Calculated properties

- amorphous SiO2 with 4.1 OH/nm², band of the bend of OH bonded to Si (mixed with the twist of CH2 bonded to C and N; the highest in wavenumber of 3 such; one mode per cell) at the reacting site after the step O-H* + SiMe3(NC4H8) → O-SiMe2(NC4H8)* + CH4, cell area 1.5 nm²: rev-vdW-DF2 (remark: such values missed their lab check in r2SCAN+rVV10; one small patch, and a learned potential made the glass; the product may have lower forms) harmonic frequency 1273 1/cm
- Si(100)-(2×1):H with one H bonded to each Si of every dimer, band of the antisymmetric Ir-O stretch of O bonded to C and Ir (mixed with the C-C stretch of CH3 bonded to C; one mode per cell) at the reacting site after the step Si-H* + Ir(acac)3 → Si-Ir(acac)2* + Hacac, cell area 1.2 nm²: r2SCAN+rVV10 (remark: the product may have lower forms) harmonic frequency 469 1/cm, ω_harm (D in place of H) 445 1/cm
- zircon (ZrSiO4), O-site N neighboring Si-site P, charge +1, Cs symmetry, local vibrational mode: the only one: PBEsol at r2SCAN's lattice (remark: its lab check passed, but had no case like this; may lie within the host's longitudinal optical band) harmonic vibrational frequency 1089 1/cm
- hydroxylated monoclinic HfO2(-111), with 2.3 terminal OH and 2.3 bridging OH per nm², band of the bend of OH bonded to Hf and Ru (the higher in wavenumber of 2 such; one mode per cell) at the reacting site after the step O-H* + Ru(EtCp)(dmpd) → O-Ru(EtCp)* + Hdmpd (dmpd = 2,4-dimethylpentadienyl), 1.3 nm² cell: rev-vdW-DF2 (remark: such values missed their lab check in r2SCAN+rVV10; the product may have lower forms) harmonic frequency 791 1/cm
- bixbyite indium(III) oxide, O-site N neighboring In-site Ti, charge 0, C1 symmetry, local vibrational mode: the 2nd highest of 3, mostly of atoms other than the defect's N, in a phonon gap: DFT (r2SCAN) (remark: its lab check passed, but had no case like this; the structure may be metastable in r2SCAN) harmonic vibrational frequency 277 1/cm, harmonic frequency ω with nitrogen-15 substituted for the defect's nitrogen-14 atom 277 1/cm, harmonic vibrational wavenumber for ⁴⁶Ti replacing ⁴⁸Ti at an Ti site 1.85 Å from the defect's N 278 1/cm
- bare Ir(111) surface, band of the wag of NH2 bonded to two Ir (the higher in wavenumber of 2 such; one mode per cell) at the reacting site after the step N2H4 → NH2* + NH2* (N2H4 dissociates at its N-N bond), cell area 1.0 nm²: r2SCAN+rVV10 (remark: such values missed their lab check in r2SCAN+rVV10; the product may have lower forms) harmonic frequency 861 1/cm, ω_harm (D in place of H) 674 1/cm
- β-Si3N4(0001) surface terminated with 6.0 NH2 and 6.0 NH per nm², band of the bend of NH bonded to two Si (2 modes per cell) at the reacting site before the step N-H* + SiHCl3 → N-SiHCl2* + HCl, cell area 1.5 nm²: r2SCAN+rVV10 (remark: such values missed their lab check in r2SCAN+rVV10) intensity-weighted average harmonic wavenumber 1210 1/cm, ω_harm (D in place of H) 1015 1/cm
- bare Ru(0001) surface, band of the C-H stretch of CH3 bonded to N (the highest in wavenumber of 4 such; 2 modes per cell) at the reacting site after the step Ti(NMe2)4 → Ti(NMe2)3* + NMe2*, cell area 1.0 nm²: r2SCAN+rVV10 (remark: such values missed their lab check in r2SCAN+rVV10; the product may have lower forms) intensity-weighted average harmonic wavenumber 3114 1/cm, anharmonic frequency (Morse estimate) 2983 1/cm, ω_harm (D in place of H) 2299 1/cm
- α-Al2O3 in R-3c, C on Al's site next to La on Al's site, charge -2, C1 symmetry, local vibrational mode: the highest of 2: DFT (r2SCAN) (remark: its lab check passed, but had no case like this) harmonic vibrational frequency 1056 1/cm, ω_harm (¹²C → ¹³C at the defect's C) 1035 1/cm, harmonic frequency ω with an O atom 1.41 Å away from the defect's C labeled as ¹⁸O instead of ¹⁶O 1037 1/cm
- A-type lanthana, O-site N neighboring a La-site vacancy, charge +1, at a 4-fold site of O, C1 symmetry, local vibrational mode: the highest of 3: PBEsol at r2SCAN's lattice (remark: its lab check passed, but had no case like this) harmonic vibrational frequency 1043 1/cm
- bare GaN(10-10), band of the antisymmetric Ga-N stretch of N bonded to three Ga and Mo (the highest in wavenumber of 3 such; one mode per cell) at the reacting site after the step MoO2Cl2 → MoO2Cl* + Cl*, 1.0 nm² cell: rev-vdW-DF2 (remark: the product may have lower forms) harmonic frequency 582 1/cm
- otherwise H-covered Ge(001)-2×1, band of the rock of BH2 bonded to two Ge (mixed with the twist of BH2 bonded to two Ge; one mode per cell) at the reacting site after the step B2H6(g) → BH3* + BH3(g) (at the two atoms of one dimer (bare Ge and bare Ge)), 2.6 nm² cell: rev-vdW-DF2 (remark: the product may have lower forms) harmonic frequency 585 1/cm
- AlN(10-10), with one NH2 on each top Al and one H on each top N, band of the rock of NH2 bonded to Hf (2 modes per cell) at the reacting site after the step N-H* + N-Hf(NH2)3* → (N)2Hf(NH2)2* + NH3 (earlier: HfCl4 binds at N-H and loses Cl as HCl, then NH3 replaces the grafted group's Cl with NH2, releasing HCl (three times)), 0.9 nm² cell: rev-vdW-DF2 (remark: the product may have lower forms; less sure, as it couples to atoms that were held) intensity-weighted average harmonic wavenumber 540 1/cm
- bare W(110) surface, band of the skeletal bend at C bonded to two C, N and two W (mixed with the skeletal bend at W bonded to N and 10 W; the 2nd highest in wavenumber of 3 such; one mode per cell) at the reacting site after the step aniline → NHPh* + H* (aniline dissociates at a bond to H), cell area 1.1 nm²: rev-vdW-DF2 (remark: such values missed their lab check in r2SCAN+rVV10; the product may have lower forms) harmonic frequency 443 1/cm
- bare Si0.25Ge0.75(001)-2×1, band of the scissor of PH2 bonded to Si (one mode per cell) at the reacting site after the step PH3(g) → PH2* + H* (at the two atoms of one dimer (bare Si and bare Si)), cell area 2.5 nm²: r2SCAN+rVV10 (remark: the product may have lower forms) harmonic frequency 1072 1/cm, ω_harm (D in place of H) 770 1/cm
- α-quartz GeO2 in P3121, vacancy of Ge next to interstitial H, charge -3, C1 symmetry, local vibrational mode: the 2nd highest of 3, a bend or wag of H across its bond to O: HSE06 at r2SCAN's lattice harmonic mode frequency ω (72-site supercell, Brillouin zone sampled at one point) 1316 1/cm
- bare Mo(110) surface, band of the rock of CH3 bonded to C (mixed with the torsion of CH3 bonded to C; skeletal bend at CH bonded to two C and N; the 8th highest in wavenumber of 8 such; one mode per cell) at the reacting site after the step SiH3(NiPr2) → SiH3* + NiPr2*, cell area 1.1 nm²: rev-vdW-DF2 (remark: such values missed their lab check in r2SCAN+rVV10; the product may have lower forms) harmonic frequency 350 1/cm
- monoclinic ZrO2 in P21/c, Si on Zr's site next to Y on Zr's site, charge -1, C1 symmetry, local vibrational mode: the 3rd highest of 3, mainly a stretch of O-Si: PBEsol at r2SCAN's lattice (remark: its lab check passed, but had no case like this; may lie within the host's longitudinal optical band) harmonic vibrational frequency 823 1/cm
- 4H-silicon carbide, C self-interstitial neighboring the F interstitial, 4H polytype, charge -2, Cs symmetry, local vibrational mode: the only one found about its light atoms, mainly a stretch of C-C: DFT (r2SCAN) (remark: further local modes may be missing) harmonic vibrational frequency 1309 1/cm, ω_harm (¹²C → ¹³C at the defect's C) 1285 1/cm, wavenumber ν̃ in the harmonic approximation (C-13 replacing one C-12 atom 1.44 Å away from the defect's C) 1286 1/cm
- amorphous InGaZnO4 with 6.9 OH/nm², band of the antisymmetric Si-Cl stretch of Cl bonded to Si (3 modes per cell) at the reacting site before the step O-H* + O-Si(SiCl3)Cl2* → (O)2Si(SiCl3)Cl* + HCl (earlier: Si2Cl6 binds at O-H and loses Cl as HCl; SiCl3 = trichlorosilyl), cell area 1.2 nm²: DFT (PBEsol) (remark: such values missed their lab check in r2SCAN+rVV10; one small patch, and a learned potential made the glass) intensity-weighted average harmonic wavenumber 560 1/cm